- triclinic Nb4Ti2CN5 [P1], O_{N} defect (site 1 of 5), 1 in 15: DFT-PBEsol density of states within about 0.4 eV of the Fermi energy 0.419 states/eV per atom
- monoclinic GaNi2P [P21/c]: DFT-r2SCAN density of states within about 0.4 eV of the Fermi energy 0.310 states/eV per atom
- orthorhombic Ti7HfC2N2 [Pmm2]: DFT-r2SCAN density of states within about 0.4 eV of the Fermi energy 0.529 states/eV per atom
- tetragonal SnAlAu2Ba [P4/nmm]: DFT-r2SCAN density of states within about 0.4 eV of the Fermi energy 0.441 states/eV per atom